{"formula": "gaseous GaMe2(acac)", "case": "name: (acetylacetonato)dimethylgallium", "xc": "G0W0@ωB97X-D3(BJ)//ωB97X-D3(BJ)", "remark": "not checked against measurements", "binding energy of occupied level 8, counted from the highest, with levels of like energy grouped [eV]": 13.5, "binding energy of occupied level 9, counted from the highest, with levels of like energy grouped [eV]": 13.6, "binding energy of occupied level 10, counted from the highest, with levels of like energy grouped [eV]": 13.9, "binding energy of occupied level 11, counted from the highest, with levels of like energy grouped [eV]": 14.6, "binding energy of occupied level 12, counted from the highest, with levels of like energy grouped [eV]": 14.6, "binding energy of occupied level 13, counted from the highest, with levels of like energy grouped [eV]": 14.9}
{"formula": "H interstitial in amorphous In-Ga-Zn-O (In:Ga:Zn = 3:1:2)", "case": "168-atom model no. 2", "xc": "HSE06 (relaxed in HSE06) + transition-state theory with r²SCAN prefactors", "remark": "a learned potential made the glass; the activation energy is too high, to judge by measurements", "activation energy of the defect's diffusivity at charge +1, 100 to 400 °C [eV]": 1.40, "Arrhenius pre-exponential of the diffusivity as log10(D0 in cm²/s), q = +1, T = 100–400 °C": -1.4}